Computed values

MgAg6Au5 (#12) by r2SCAN => Bader volume averaged over Mg sites 5.8 Å3, Bader volume averaged over Ag sites 17.1 Å3, Bader volume averaged over Au sites 20.0 Å3
K2BaCdAs2 (Pmc21) by r2SCAN+rVV10 => Bader volume averaged over K sites 22.8 Å3, Bader volume averaged over Ba sites 28.2 Å3, Bader volume averaged over Cd sites 25.1 Å3, Bader volume averaged over As sites 40.9 Å3
C11H14ClNO3S (P-1) by r2SCAN+rVV10 => Bader volume averaged over C sites 9.4 Å3, Bader volume averaged over H sites 6.3 Å3, Bader volume averaged over O sites 17.9 Å3, Bader volume averaged over N sites 13.0 Å3, Bader volume averaged over S sites 5.5 Å3, Bader volume averaged over Cl sites 30.9 Å3
ordered Pt2Ge0.5Si0.5 (#123) by r2SCAN => Bader volume averaged over Pt sites 19.3 Å3, Bader volume averaged over Ge sites 11.4 Å3, Bader volume averaged over Si sites 7.5 Å3
Mg14MnSn (Amm2) by r2SCAN => Bader volume averaged over Mg sites 14.4 Å3, Bader volume averaged over Mn sites 49.8 Å3, Bader volume averaged over Sn sites 48.3 Å3
C8H16 (P21/c) by r2SCAN+rVV10 => Bader volume averaged over C sites 8.3 Å3, Bader volume averaged over H sites 6.8 Å3
Pd2TiSb (#123) by r2SCAN => Bader volume averaged over Pd sites 17.9 Å3, Bader volume averaged over Ti sites 10.4 Å3, Bader volume averaged over Sb sites 20.4 Å3
K2LiNbO4 (#14) by r2SCAN => Bader volume averaged over K sites 19.4 Å3, Bader volume averaged over Li sites 3.2 Å3, Bader volume averaged over Nb sites 11.9 Å3, Bader volume averaged over O sites 19.1 Å3
C4H12CoN2O6S2 (P21/c) by r2SCAN+rVV10 => Bader volume averaged over N sites 12.3 Å3, Bader volume averaged over H sites 5.0 Å3, Bader volume averaged over Co sites 9.5 Å3, Bader volume averaged over C sites 8.0 Å3, Bader volume averaged over O sites 15.9 Å3, Bader volume averaged over S sites 5.1 Å3
C13H11BrO2 (#4) by r2SCAN+rVV10 => Bader volume averaged over C sites 9.2 Å3, Bader volume averaged over H sites 6.4 Å3, Bader volume averaged over O sites 16.1 Å3, Bader volume averaged over Br sites 36.5 Å3
CsErTa6Cl18 (#163) by r2SCAN+rVV10 => Bader volume averaged over Cs sites 39.9 Å3, Bader volume averaged over Er sites 14.5 Å3, Bader volume averaged over Ta sites 13.7 Å3, Bader volume averaged over Cl sites 26.8 Å3
Sr2TcO4 (#139) by r2SCAN => Bader volume averaged over Sr sites 16.5 Å3, Bader volume averaged over Tc sites 10.0 Å3, Bader volume averaged over O sites 13.7 Å3